Simulation summary

Formula; Symmetry; Case; Functional; Theoretical E_gap [eV]; expt.
4H-SiC; P63mc; initial symmetry P63mc, configuration 2; AM05; 2.10; band gap = 3.3 eV (4H, approximate)
Zn2SnGeO6; R3; uniaxial strain ε = +3% along [0001]; PBEsol+D3(BJ); 1.20; -
Pb2SnI6; P3m1; ε_biax = +1.5% in the (0001) plane; PBE0@PBE; 3.27; -
PdBr2; C2/c; -; GLLB-SC; 1.30; -
Ir5Ni2Pt; Pm; pressurized to 6 GPa; rVV10; 0.00; -
TiGe; F-43m; -; HSE06; 0.64; -
NaLaTi2O6; P4/mmm; -; HSE06; 3.33; -
defect chalcopyrite HgAl2Te4; -; -; LDA; 1.18; -